DFT results

When CFI-type SiO2 at 330 K and 3 bar is calculated with PBE-D3(BJ), the E_rel (referenced to the quartz form) is 9.08 kJ/mol per T. We ran PBE-D3(BJ) on STF-type SiGeO4 at 395 K and 6 bar and found that its E_rel (referenced to the quartz form) is 17.8 kJ/mol per T.